Calculated properties

* Ag$_2$MgGeO$_4$ [I$\bar{4}$, No. 82]: r2SCAN meta-GGA V/N 13.7 Å³ per atom
* Gd3Ni8Sn4 [P63mc]: r2SCAN meta-GGA calculated band-gap energy 0.00 eV
* Fe$_4$Mn$_8$Y [Cm, #8]: r2SCAN meta-GGA volumetric mass density 6.72 g/cm^3, decomposition energy (negative if stable) 66 meV/atom, energy of cohesion 3.71 eV per atom, Fermi-level density of states 0.72 per eV per atom
* Mn4Co3 [R-3], (10-11) surface: r2SCAN meta-GGA specific surface energy 2.45 J m-2
* SrO [Pm-3m], (100) surface: r2SCAN meta-GGA (remark: perhaps lowered by a distortion) specific surface energy 0.62 J m-2
* AgHg2InSe4 [Cm]: r2SCAN+rVV10 ΔH$_f$ -0.35 eV per atom
* Fe2Al3Si3 [P21/c], (011) surface, no spin: r2SCAN meta-GGA electron work function 4.48 eV
* Y$_2$GaGe$_2$ [Immm, No. 71]: r2SCAN meta-GGA ΔH$_f$ -0.80 eV per atom
* Ca$_3$Zr$_2$O$_7$ [Cmcm, No. 63]: r2SCAN meta-GGA ΔH$_f$ -3.48 eV per atom
* γ-magnesium orthosilicate: r2SCAN, Reuss's bound at 300 K bulk modulus in the Reuss approximation at room temperature from the r2SCAN meta-GGA 183.2 GPa; vs measured: bulk modulus 184 GPa (spinel, 300 K)
* boron subarsenide [R$\bar{3}$m, No. 166]: HSE06 hybrid DFT calculated band-gap energy 3.40 eV; vs measured: band gap 3.2 eV
* Li$_2$NiO$_2$ [P$\bar{3}$m1, No. 164], double counting: following, bands: r2scan, kelvin: 600: r2SCAN+DMFT at 600 K with no U on the anions, paramagnetic band gap of the paramagnetic state from DMFT 4.36 eV, largest persistent on-site moment along one axis in the paramagnetic DMFT solution 1.84 μB, largest DMFT instantaneous local moment m$_{inst}$ along the spin quantisation axis 1.88 μB
* Sc$_3$Ni$_3$Al [Cmcm, No. 63]: r2SCAN meta-GGA V/N 16.2 Å³ per atom
* bismuth oxysulfide [Pnnm, No. 58], (010)-oriented surface: r2SCAN+rVV10 specific surface energy 0.66 J m-2
* Ti$_2$TlC MAX phase: r2SCAN meta-GGA volumetric mass density 8.49 g/cm^3, decomposition energy (negative if stable) -42 meV/atom, energy of cohesion 5.45 eV per atom, Fermi-level density of states 0.28 per eV per atom; vs measured: density 8.63 g/cm³ (theoretical density from lattice parameters)
* ThZr$_2$Co$_9$ [R$\bar{3}$m, No. 166]: r2SCAN meta-GGA volumetric mass density 9.35 g/cm^3, decomposition energy (negative if stable) 46 meV/atom, energy of cohesion 5.13 eV per atom, Fermi-level density of states 1.03 per eV per atom